Computed values

DFT-LDA run on Au2InBSe4 (I-4) finished: computed energy gap = 0.00 eV
HISS+SOC run on Sr2SnI6 (C2/m), sheet, 2 layers finished: computed energy gap = 3.16 eV